{"formula": "polar orthorhombic hafnium oxide", "sg": "No. 29", "case": "vacant O site next to a Ti-for-Hf substitution, charge -2, spin 1, on the O site with 4 Hf at a mean 2.18 Å, about C1 symmetry, nucleus: Hf with 6 O at 2.06 to 2.32 Å, 3.32 Å from the atom with the most spin", "xc": "DD-PBE0 on HSE06 geometries", "remark": "hardly checked against measurements for such a metal; the electron may be partly the host's own; the isotropic part lacks core polarization", "isotropic ¹⁷⁷Hf hyperfine coupling a [MHz]": -5.12, "axial ¹⁷⁷Hf hyperfine coupling b (A∥ = a + 2b) [MHz]": 0.39}